{"compound": "tetragonal La2MgIr2", "space_group": "P4/mbm, tetragonal", "method": "DFT-r2SCAN", "nearest-neighbour La–Ir distance [Å]": 2.88, "nearest-neighbour Mg–Ir distance [Å]": 2.97}
{"compound": "hexagonal Zr5GaSi3", "space_group": "P6_3/mcm, hexagonal", "method": "DFT-r2SCAN", "nearest-neighbour Zr–Ga distance [Å]": 2.68, "nearest-neighbour Zr–Si distance [Å]": 2.79, "Zr–Zr nearest-neighbor distance [Å]": 2.84}
{"compound": "tetragonal Pd2NiAl", "space_group": "I4/mmm, tetragonal", "method": "DFT-r2SCAN", "nearest-neighbour Pd–Al distance [Å]": 2.61, "nearest-neighbour Pd–Ni distance [Å]": 2.61}
{"compound": "monoclinic C4H6O4Zn", "space_group": "P2_1/c, monoclinic", "method": "r2SCAN+rVV10", "nearest-neighbour H–C distance [Å]": 1.09, "nearest-neighbour C–O distance [Å]": 1.27, "nearest-neighbour Zn–O distance [Å]": 1.94}
{"compound": "rhombohedral RbIrTe2", "space_group": "R-3m, rhombohedral", "method": "r2SCAN+rVV10", "nearest-neighbour Ir–Te distance [Å]": 2.70, "nearest-neighbour Rb–Te distance [Å]": 3.57}
{"compound": "tetragonal V4Al5", "space_group": "I4/mmm, tetragonal", "method": "DFT-r2SCAN", "Al–Al nearest-neighbor distance [Å]": 2.67, "nearest-neighbour V–Al distance [Å]": 2.67}
{"compound": "cubic ScPdCuAu", "space_group": "F-43m, cubic", "method": "DFT-r2SCAN", "nearest-neighbour Pd–Cu distance [Å]": 2.75, "nearest-neighbour Sc–Au distance [Å]": 2.75, "nearest-neighbour Sc–Pd distance [Å]": 2.75}
{"compound": "Mg2SbSe", "space_group": "R-3m", "method": "DFT-r2SCAN", "nearest-neighbour Mg–Se distance [Å]": 2.72, "nearest-neighbour Mg–Sb distance [Å]": 2.98}
{"compound": "LaTa4Ge2", "space_group": "Cmmm", "method": "DFT-r2SCAN", "Ge–Ge nearest-neighbor distance [Å]": 2.61, "nearest-neighbour Ta–Ge distance [Å]": 2.64, "nearest-neighbour La–Ge distance [Å]": 3.17}
{"compound": "tetragonal Y3IrAu2", "space_group": "P4/mmm, tetragonal", "method": "DFT-r2SCAN", "nearest-neighbour Y–Ir distance [Å]": 2.98, "nearest-neighbour Y–Au distance [Å]": 3.08}
{"compound": "Ta6CoRu5", "space_group": "C2/m", "method": "DFT-r2SCAN", "nearest-neighbour Ta–Ru distance [Å]": 2.63, "nearest-neighbour Ta–Co distance [Å]": 2.65}
{"compound": "trigonal BaCaNiF6", "space_group": "P-31c, trigonal", "method": "r2SCAN+U", "nearest-neighbour Ni–F distance [Å]": 2.02, "nearest-neighbour Ca–F distance [Å]": 2.24, "nearest-neighbour Ba–F distance [Å]": 2.61}
{"compound": "monoclinic RhTi2Se6", "space_group": "C2/m, monoclinic", "method": "r2SCAN+rVV10", "nearest-neighbour Ti–Se distance [Å]": 2.45, "nearest-neighbour Rh–Se distance [Å]": 2.51}
{"compound": "CaIn2UTe4", "space_group": "P2/m", "method": "r2SCAN+rVV10", "nearest-neighbour U–Te distance [Å]": 3.06, "nearest-neighbour Ca–Te distance [Å]": 3.17, "nearest-neighbour In–Te distance [Å]": 3.28}
{"compound": "rhombohedral Pb8Zn(BO3)6", "space_group": "R-3, rhombohedral", "method": "DFT-r2SCAN", "nearest-neighbour B–O distance [Å]": 1.38, "nearest-neighbour Zn–O distance [Å]": 2.12, "nearest-neighbour Pb–O distance [Å]": 2.27}
{"compound": "monoclinic Pt8Cu2Sb", "space_group": "C2/m, monoclinic", "method": "DFT-r2SCAN", "nearest-neighbour Pt–Cu distance [Å]": 2.60, "nearest-neighbour Pt–Sb distance [Å]": 2.73}